First-principles data

cubic In₂O₃, Zn on the In site paired with interstitial F, charge -1, spin 1/2, on the In site with 6 O at a mean 2.18 Å, about C1 symmetry, nucleus: In with 1 F at 2.15 Å and 6 O at 2.15 to 2.28 Å, 2.2 Å from the atom with the most spin | DD-PBE0 on HSE06 geometries (remark: the isotropic part lacks core polarization) | ¹¹⁵In isotropic hyperfine constant -70.4 MHz | ¹¹⁵In dipolar hyperfine coupling T (A∥ = A_iso + 2T) -1.11 MHz